Calculated properties

* HfO2, recoiling Hf atom, monoclinic baddeleyite structure, axes a < b < c, β = 99°, bonded to 7 O, 192-atom cell at 0 K, kicked about 3° off [010], 38° from pointing at a bonded neighbour, on a line that passes 1.3 Å from the O atom 1.6 Å ahead, one trajectory after a recoil of 42.8 eV: r2SCAN molecular dynamics number of displaced atoms remaining (interstitial, off-site or antisite) 2, number of same-species replacements 0.00, final PKA distance d_final from its starting site 3.1 angstrom